Calculated properties

| Crystal | Symmetry | Theory | net magnetization [μ_B/atom] |
|---|---|---|---|
| HfBi | Cmcm | r²SCAN+rVV10 | 0.00 |
| Li4B2O5 | C2/c | r2SCAN | 0.00 |
| CsCO2N4 | P-1 | r2SCAN | 0.00 |
| zinc-blende ZnSe | F-43m | r2SCAN | 0.00 |
| Sr2MgTeO6 | C2/m | r²SCAN+rVV10 | 0.00 |
| Y5Sb4 | I4/m | r2SCAN | 0.00 |
| MnAl5 | R-3c | r2SCAN | 0.00 |
| Al2TeSe2 | I4_1md | r2SCAN | 0.00 |